DFT results

According to r²SCAN+rVV10, the 8-formula-unit BaTiO₃ perovskite supercell with 6 La substituted for Ba and 6 Al for Ti (one quasi-random cell, stress-free, space group Ama2) (remark: not checked against measurements) has an effective coordination number (ECoN) of La of 11.4, a max. La displacement from ideal site of 0.10 Å, a ⟨Al–X⟩ bond length of 1.918 Å, a shortest Al–X bond (X = any bonded atom) of 1.897 Å, an effective coordination number (ECoN) of Al of 6 and a max. Al displacement from ideal site of 0.02 Å. According to r²SCAN+rVV10, ZrO₂:La,V (3.12 and 3.12 cat%, respectively) in the monoclinic P21/c phase (stress-free, one quasi-random Zr30LaVO64 cell) has a La effective coordination number of 6.6, a mean interatomic distance from La to its bonded neighbors of 2.351 Å, a Zr effective coordination number of 6.6, a mean interatomic distance from Zr to its bonded neighbors of 2.138 Å, a V effective coordination number of 4.5 and a mean interatomic distance from V to its bonded neighbors of 1.831 Å. At the r²SCAN+rVV10 level, ZrO₂:(La,Ta) in the polar Pca2₁ phase, on 6.25% and 6.25% of cation sites respectively (clamped to the polar phase's (001) plane at -2% biaxial strain, in its own lowest orientation, one quasi-random Zr28La2Ta2O64 cell) shows a La effective coordination number of 6.8, a mean interatomic distance from La to its bonded neighbors of 2.370 Å, a Zr effective coordination number of 6.7, a mean interatomic distance from Zr to its bonded neighbors of 2.145 Å, a Ta effective coordination number of 6.4 and a mean interatomic distance from Ta to its bonded neighbors of 2.042 Å.